1. Si$_2$N$_2$O (110) (Cmc2$_1$)/TiO$_2$ (101) (I4$_1$/amd) heterojunction: r2SCAN+rVV10 with HSE06 band edges valence band discontinuity ΔE$_v$ (positive if higher in Si$_2$N$_2$O) 1.59 eV, conduction band discontinuity ΔE$_c$ (positive if higher in Si$_2$N$_2$O) 4.65 eV
2. Sr$_2$Ta$_2$O$_7$ (010) (Cmcm)/CaZrO$_3$ (001) (Pnma) heterojunction: r2SCAN+rVV10 with HSE06 band edges valence band discontinuity ΔE$_v$ (positive if higher in Sr$_2$Ta$_2$O$_7$) -0.526 eV, conduction band discontinuity ΔE$_c$ (positive if higher in Sr$_2$Ta$_2$O$_7$) -1.80 eV
3. TiO$_2$ (100) (P4$_2$/mnm)/Ga$_2$O$_3$ (100) (C2/m) heterojunction: r2SCAN+rVV10 with HSE06 band edges valence band discontinuity ΔE$_v$ (positive if higher in TiO$_2$) 0.264 eV, conduction band discontinuity ΔE$_c$ (positive if higher in TiO$_2$) -0.529 eV
4. Fm-3m KF(100) on Fd-3m Ge(100): r2SCAN+rVV10 with HSE06 band edges valence band discontinuity ΔE$_v$ (positive if higher in KF) -5.27 eV, conduction band discontinuity ΔE$_c$ (positive if higher in KF) 2.46 eV